1. H-covered 4H-SiC(000-1) with bilayer steps, reaction SiH2(g) + H* → SiH3* (insertion in a surface bond) at a surface Si atom at a step's edge, 2.62 nm² cell: r²SCAN+rVV10 (remark: not checked against measurements) ΔE‡ (from the adsorbed state) 0.18 eV, barrier for the reverse reaction 1.60 eV
2. non-crystalline SiO2, reaction Si-O + HBr → Si-Br + H-O of one molecule with one Si-O bond, IS, molecule beside a single 1.63 Å bond chosen for low ETS, 4 O around the attacked Si and 2 Si around the leaving O, whose other bond lies at 122° to this one: r²SCAN+rVV10 (remark: a learned potential made the glass) distance between the attacked Si and the leaving O 1.64 Å, separation between the Si under attack and the incoming molecule's Br 4.01 Å, Br–H distance (Br from the molecule, H the transferred atom) 1.43 Å, d(O_leaving–H_transferred) 2.63 Å